Simulation summary

At the r2SCAN+D3(BJ) level, Li at the vanadium position (Li_V) (4-fold site) in beta-V2O5 (substitution level 1/8) shows a net spin moment of the cell of 4 μB and a largest spin moment on one atom of 1.258 μB.
At the PBEsol level, the (100) facet of tetragonal lanthanum platinum aluminum silicide (LaPtAlSi2) (No. 107) (10.9 Å thick film) shows a work function of 3.88 eV.
According to PBEsol, rhombohedral Ge2HfTiO6 (No. 160) (remark: doubtful) has a mean electron effective mass of 1.48 electron masses.
According to PET-OMat-S (machine-learned potential), monoclinic Ca2Mg2Ag5Au3In4 (No. 8) (remark: doubtful) has an energy of mixing from CaMgAu4In2 and CaMgAg4In2 in the R-3m structure of -2.821 meV/atom.
At the HISS+SOC level, orthorhombic francium copper oxide (FrCuO) (No. 63) shows a mean electron effective mass of 0.76 electron masses.
According to PET-OMat-S (machine-learned potential), Ga at the Sn position (GaSn) (14-fold site) in tetragonal intermetallic Nb4Sn3 (No. 139) (substitution level 1/15) has a substitution energy of -0.14 eV.
According to r2SCAN+SOC, the neutral C vacancy (VC) (next to 5 Hf and 1 Zr) in tetragonal hafnium zirconium carbide (Hf3ZrC4) (No. 123) (pure-element reservoirs, 32-atom supercell) (remark: doubtful: it includes the strain energy of another functional's geometry) has a formation energy of 1.76 eV.
According to HSE06, Sr2Pb4TeSe5 (C2) has a density of 6.843 g/cm³, a mean distance to the nearest neighbour of 3.091 Å, a lattice constant a of 7.673 Å, a lattice constant b of 13.34 Å, a lattice constant c of 7.672 Å and a β of the conventional cell of 109.3 °.
At the HSE12s level, Pt2Ge (P31m) shows a density of states within about 0.4 eV of the Fermi level of 0.152 states/eV per atom.
According to PET-OMAD-S (machine-learned potential), a neutral Sb-on-As antisite (SbAs) in monoclinic Sb3AsTe3 (No. 12) (pure-element reservoirs, 42-atom supercell) (remark: doubtful: it includes the strain energy of another functional's geometry) has a formation energy of -0.36 eV.
At the r²SCAN level, tetragonal intermetallic Fe5Co3Pt2 (No. 123) shows a transverse speed of sound in a polycrystal of 2.984 km/s and an elastic Debye temperature of 427.7 K.
According to r2SCAN+rVV10, Ge at the Bi position (Ge_Bi) in triclinic zinc bismuth vanadium oxide (Zn2BiVO6) (No. 2) (substitution level 1/4) has a substitution energy of 0.91 eV.